Calculated properties

r2SCAN molecular dynamics run on initially bare diamond(100), with symmetric dimers (2×1), then modified (added F: 15.8 per nm²), recoil ejection of F from the surface, kick along the outward normal to the F atom, which has 1 F-C bond to the surface and is outermost, 1.01 nm² cell at 0 K (remark: not checked against measurements) finished: outward kinetic energy left to the F once it has escaped (estimated after a recoil of 5.482 eV) = 0.04 eV, outward kinetic energy left to the F once it has escaped (estimated after a recoil of 5.784 eV) = 0.35 eV, outward kinetic energy left to the F once it has escaped (estimated after a recoil of 6.916 eV) = 1.55 eV